MoReS4 (P-6m2), at 0.5 GPa | r²SCAN+rVV10 | N(E) within ~0.2 eV of EF: 0.426 states/eV per atom | near-EF spin polarization: 56.75 % | maximum local spin moment: 0.743 Bohr magnetons
FeC4O4 (Ibam), [100] axis strained uniaxially by -1% | r²SCAN+rVV10 | atomic volume: 13.5 A^3/atom